Simulation summary

Within MACE-MPA-0 (machine-learned potential), Cd2 Cs1 N4 Rb1 Y2 (P222, no. 16) is found to have a maximum phonon frequency at Γ (simulation cell) of 525.9 cm⁻¹.

rosiaite-type PbSb2O6 was studied in PBE, where its maximum phonon frequency at Γ (simulation cell) equals 621.0 cm⁻¹.

AlSb (F-43m) was studied in SevenNet-l3i5 (machine-learned potential), where its maximum phonon frequency at Γ (simulation cell) equals 278.8 cm⁻¹.

Within PBEsol, In4PN3 (P-43m) is found to have a maximum phonon frequency at Γ (simulation cell) of 488.1 cm⁻¹ and an enthalpy of mixing ΔH_mix from the F-43m end members InP and InN of 122.9 meV atom⁻¹.

Within SevenNet-0 (machine-learned potential), ordered Ge0.5Sn0.5O2 (C2, no. 5) is found to have a maximum phonon frequency at Γ (simulation cell) of 883.6 cm⁻¹.

Sc6AlInN8 (Pmm2) was studied in PET-OMAD-S (machine-learned potential), where its maximum phonon frequency at Γ (simulation cell) equals 685.0 cm⁻¹ and its enthalpy of mixing ΔH_mix from the Pmmm end members Sc3InN4 and Sc3AlN4 equals -1.197 meV atom⁻¹.

Within PBE+D4, a sheet of AlN is found to have a maximum phonon frequency at Γ (simulation cell) of 908.9 cm⁻¹.

ordered Cs0.5Rb0.5O (Imm2, no. 44) was studied in PBEsol, where its maximum phonon frequency at Γ (simulation cell) equals 835.6 cm⁻¹ and its enthalpy of mixing ΔH_mix from the Immm end members CsO and RbO equals 5.935 meV atom⁻¹.

A sheet of Hf4 Pt1 S8 Se1 Te1 was studied in PBE, where its maximum phonon frequency at Γ (simulation cell) equals 326.4 cm⁻¹.

Within PBEsol, Cu4 O1 Se1 (P-43m, no. 215) is found to have a maximum phonon frequency at Γ (simulation cell) of 604.4 cm⁻¹.

Au2 P2 Si1 (Cmcm, no. 63) was studied in PET-OMat-S (machine-learned potential), where its maximum phonon frequency at Γ (simulation cell) equals 538.3 cm⁻¹.

ordered Ga0.5Al0.5N (R-3m, no. 166) was studied in PBE, where its maximum phonon frequency at Γ (simulation cell) equals 666.9 cm⁻¹.

Within PBE+D3(BJ), zinc blende GaP (F-43m, no. 216) is found to have a maximum phonon frequency at Γ (simulation cell) of 366.7 cm⁻¹.

rock salt BaSe was studied in MACE-MPA-0+D3(BJ) (machine-learned potential), where its maximum phonon frequency at Γ (simulation cell) equals 118.9 cm⁻¹.

Within PET-OMAD-S (machine-learned potential), Ge1 S1 Sc2 Se3 (Imm2, no. 44) is found to have a maximum phonon frequency at Γ (simulation cell) of 286.9 cm⁻¹ and an enthalpy of mixing ΔH_mix from the I-4m2 end members GeSc2Se4 and GeSc2S4 of 5.378 meV atom⁻¹.

Within PBEsol, SiC7 (P-43m) is found to have a maximum phonon frequency at Γ (simulation cell) of 1223 cm⁻¹ and a ΔE_mix vs. Fd-3m Si and Fd-3m C of 434.0 meV atom⁻¹.

Al4AsP3 (P-43m) was studied in PBE, where its maximum phonon frequency at Γ (simulation cell) equals 422.1 cm⁻¹ and its enthalpy of mixing ΔH_mix from the F-43m end members AlP and AlAs equals 6.295 meV atom⁻¹.

Within PET-OMat-S (machine-learned potential), ordered SnSe0.25S0.75 (Pm-3m, no. 221) is found to have a maximum phonon frequency at Γ (simulation cell) of 104.5 cm⁻¹.

C1 La1 Re2 Si1 (Cmcm, no. 63) was studied in PET-OMat-S (machine-learned potential), where its maximum phonon frequency at Γ (simulation cell) equals 775.6 cm⁻¹.

KNaTe (F-43m) was studied in PBEsol, where its maximum phonon frequency at Γ (simulation cell) equals 162.6 cm⁻¹.

Hf1 O6 Pb2 Zr1 (Imm2, no. 44) was studied in MACE-MPA-0 (machine-learned potential), where its maximum phonon frequency at Γ (simulation cell) equals 761.4 cm⁻¹.

Ga1 In1 N3 Sc1 (Pm, no. 6) was studied in PET-OMat-S (machine-learned potential), where its maximum phonon frequency at Γ (simulation cell) equals 635.3 cm⁻¹.

Al1 Ga1 In2 N4 (Cm, no. 8) was studied in PET-OMAD-S (machine-learned potential), where its maximum phonon frequency at Γ (simulation cell) equals 680.2 cm⁻¹ and its enthalpy of mixing ΔH_mix from the Cm end members In3GaN4 and Al3GaN4 equals 31.81 meV atom⁻¹.

Pb4Te3Se (Pm-3m) was studied in PBEsol, where its maximum phonon frequency at Γ (simulation cell) equals 90.38 cm⁻¹.

Al1 As3 Ga2 In1 Sb1 (Cm, no. 8) was studied in PBEsol, where its maximum phonon frequency at Γ (simulation cell) equals 343.8 cm⁻¹ and its enthalpy of mixing ΔH_mix from the Cm end members InGa3As3Sb and InAl3As3Sb equals -1.819 meV atom⁻¹.

Within MACE-MPA-0 (machine-learned potential), Ba2 O12 Pb1 Sr1 Ti4 (I4/mmm, no. 139) is found to have a maximum phonon frequency at Γ (simulation cell) of 744.9 cm⁻¹.

Within MACE-MPA-0 (machine-learned potential), Au4 K2 Li1 Na1 S4 (Imm2, no. 44) (remark: doubtful: it relaxed to a cell whose proportions differ from the given one's by over 8%) is found to have a maximum phonon frequency at Γ (simulation cell) of 329.2 cm⁻¹.

Within MACE-MPA-0 (machine-learned potential), a sheet of Cl8 Mg1 Mn1 Zn2 is found to have a maximum phonon frequency at Γ (simulation cell) of 293.9 cm⁻¹ and a mixing energy relative to isostructural MnZnCl4 and MgZnCl4 sheets of 2.699 meV atom⁻¹.

Within PBEsol, B1 N2 Sc1 (Pmn2_1, no. 31) is found to have a maximum phonon frequency at Γ (simulation cell) of 1059 cm⁻¹.

Within PBE, Pb4Te3S (Pm-3m) is found to have a maximum phonon frequency at Γ (simulation cell) of 82.46 cm⁻¹.

Within PET-MAD-S 1.6 (machine-learned potential), Rb2In2Br3F3 (R3m) is found to have a maximum phonon frequency at Γ (simulation cell) of 419.8 cm⁻¹.

Ca1 O6 Sn1 Sr1 Ti1 (I-4, no. 82) was studied in PBE, where its maximum phonon frequency at Γ (simulation cell) equals 755.4 cm⁻¹.